Simulation summary

thermal (non-plasma) ALD of MoSi2 on the Mo/Si-terminated tetragonal MoSi2(110) surface, Mo(C6H6)2 first, then SiH4, doses: 10 Pa for 2 s then 100 Pa for 10 s, with 5 s purges by a mean-field microkinetic model on RPBE//rev-vdW-DF2 (worse than guessing on published processes) (remark: this model missed its lab check; the model has no sink for the precursor's carbon, so any that stays limits growth; no growth of MoSi2; that may be false, as this functional puts deposition too far uphill) -> net Mo gain per ALD cycle at a substrate temperature of 100 °C 0.00 atoms/nm², net Si gain per ALD cycle at a substrate temperature of 100 °C 0.00 atoms/nm², net Mo gain per ALD cycle at a substrate temperature of 200 °C 0.00 atoms/nm², net Si gain per ALD cycle at a substrate temperature of 200 °C 0.00 atoms/nm², net Mo gain per ALD cycle at a substrate temperature of 300 °C 0.00 atoms/nm², net Si gain per ALD cycle at a substrate temperature of 300 °C 0.00 atoms/nm²